Computed values

According to BLYP, NbW in Cmmm (remark: doubtful: it includes the strain energy of another functional's geometry) has a ΔE vs. Fd-3m order of 13.56 meV atom⁻¹.